Simulation summary

Crystal; Symmetry; System; Theory; Remark; Work function φ [eV]; observed
CaMgAu2(110); P4/mmm, tetragonal; 12.1 Å film; HISS+SOC; -; 3.4; -
Hf2CSn(11-20); R3m, rhombohedral; 4.9 Å film; DFT (LDA); -; 3.7; -
hexagonal close-packed aluminium(10-11); -; 10.9 Å film; rev-vdW-DF2; -; 4.3; Al (Fm-3m): work function = 4.24 eV (298 K, contact potential difference)
ZrAl2Si; I4/mmm; (100) surface, 3.8 Å film; DFT-HSE06; doubtful; 4.4; -
Y3RuAl3Sn2(10-10); P-62m, hexagonal; 6.2 Å film; r2SCAN+SOC; -; 3.7; -
full-Heusler TiMn2Al(110); -; 10.4 Å film; vdW-DF-cx; doubtful; 4.6; -
NbWGe2Si2; C2/m; (100) surface, 8.1 Å film; optB88-vdW; -; 4.4; -
MnCu4S5(100); I-4, tetragonal; 8.1 Å film; DFT-r2SCAN; -; 6.0; -